DFT results

BaLiAgGa in P2/m, 1 + 1 superlattice by WC (remark: doubtful: it includes the strain energy of another functional's geometry) -> formation energy -0.27 eV per atom
SrPtSnSiGe in P4mm, no. 99, superlattice period 1 + 1 by HSE -> formation energy -0.65 eV per atom